First-principles data

formula & symmetry & method & shear modulus [GPa] & Young's modulus [GPa] \\
\hline
In4BiAs3 & I-42m & r2SCAN+rVV10 & 25 & 64 \\
La$_3$Cu$_2$GaO$_9$ (lanthanum copper gallium oxide) & P$\bar{3}$c1 & r2SCAN+U & 76 & 199 \\
O$_3$SeSi$_2$ & Ima2 & DFT (r2SCAN) & 26 & 58 \\
MnSi (manganese silicide) & P4/mmm & DFT (r2SCAN) & 42 & 115 \\